orthorhombic NiGaBO4 in Cmcm; r2SCAN+U; electron effective mass along c: 0.31 m₀; m_e* along b: 0.45 m₀; electron m* (∥ a): 0.51 m₀
monoclinic Ni2RuRh in Cm; r2SCAN; electric field gradient V_zz at Ru: 1.87 ×10²¹ V/m²; ruthenium electric field gradient (EFG) asymmetry parameter: 0.13; abs(C_Q) for Ru: 20.8 MHz; highest zero-field quadrupole resonance frequency of the Ru nuclei: 6.23 MHz; electric field gradient V_zz at Rh: 3.10 ×10²¹ V/m²; rhodium electric field gradient (EFG) asymmetry parameter: 0.66